Simulation summary

Within optB88-vdW//rev-vdW-DF2, CH$_3$CH(CH$_3$)OH* → CH$_3$CH(CH$_3$)O* + H* on Rh(111) precovered with 3.0 PF$_3$/nm² (surface cell area 1.01 nm²) (remark: the same calculation in rev-vdW-DF2 missed its lab check on clean surfaces' barriers; any barrier to entering the layer is left out) is found to have a transition-state energy relative to the gas-phase reactant of -0.21 eV.